Within r²SCAN, B substituting for Si at the Σ5 (210)[001] symmetric tilt grain boundary in diamond-cubic Si (substituting on the most compressed Si site, charge 0, one solute atom per 0.99 nm²) (remark: not checked against measurements; a carrier is delocalized, so it depends on the cell's size) is found to have a dopant or impurity segregation energy, bulk Si substitutional site as zero (negative if trapped) of -0.15 eV.